First-principles data

According to DFT (PBEsol), Mn3Co7Pt2 [Pm] (remark: doubtful) has a mean density of states in a window of roughly ±0.4 eV centred on E_F of 1.354 states/eV per atom, a spin polarisation of the electronic states near the Fermi level of 47.95 % and a largest local spin magnetic moment μ_spin of 2.758 μB.
At the r2SCAN meta-GGA level, the (110) surface plane of NbFeIrAl [F-43m] (8.6 Å film) shows a total magnetic moment per atom of 0.4 μ_B/atom.
According to r2SCAN+SOC, the (100) surface plane of IrCu [C2/m] (10.7 Å film) has a WF of 5.2 eV.
At the DFT-LDA level, a neutral Sc-on-Ag antisite defect (site 2 of 2) in Sc3PdAg3O8 [C2/m] (30-atom cell, from the pure elements) (remark: doubtful: it includes the strain energy of another functional's geometry) shows a defect formation enthalpy ΔH_f of -5.3 eV.
According to HSE03, the (001) surface plane of Ca2CdSb2 [Pnma] (8.7 Å film) has a computed minimum direct energy gap of 0.844 eV.
According to r2SCAN meta-GGA, Co4Pt5Ni4 [I4/m] has a total magnetic moment per atom of 1.0 μ_B/atom.
According to rVV10, the (010) surface plane of UCoGe [Pnma] (8.7 Å film) has a mean density of states in a window of roughly ±0.2 eV centred on E_F of 1.393 states/eV per atom, a spin polarisation of the electronic states near the Fermi level of 53.18 % and a largest local spin magnetic moment μ_spin of 1.108 μB.
At the MGGAC level, the (010) surface plane of InTiF5 [Imm2] (13.4 Å film) shows a computed minimum direct energy gap of 1.401 eV.